Simulation summary

## CsAgO [I4/mmm], at the lattice parameters of CsAuO
r2SCAN results
theoretical smallest direct gap: 1.873 eV

## P₃Cl₁₄Br [I4/m], -3% uniaxial deformation along [110], cell otherwise fixed
AM05 results
theoretical smallest direct gap: 2.144 eV

## Mg2TaN3 [C2/c], +1.5% uniaxial strain along [010], other dimensions held
LDA results
theoretical smallest direct gap: 2.337 eV

## ordered In₀.₂Ga₀.₈P₀.₈Sb₀.₂ [Imm2]
r2SCAN results
theoretical smallest direct gap: 0.495 eV

## Mg₂Ti₃O₈ [C2/m]
HSE06 results
theoretical smallest direct gap: 4.297 eV

## ordered Ba₀.₇₅Ca₀.₂₅S [P4/mmm]
HSE06 results
theoretical smallest direct gap: 3.067 eV
Hill-averaged shear modulus GH: 27.61 GPa
Young's modulus (Voigt–Reuss–Hill average): 69.06 GPa
C11: 80.55 GPa
C12: 38.65 GPa
C13: 19.13 GPa

## scheelite-type CaWO₄
GW (G₀W₀@r2SCAN) results
theoretical smallest direct gap: 6.335 eV
median of the optical transition energies: 10.91 eV

## GaAl2Bi3 [P3m1], on the lattice of GaAl2Sb3
HSE12 results
theoretical smallest direct gap: 0.404 eV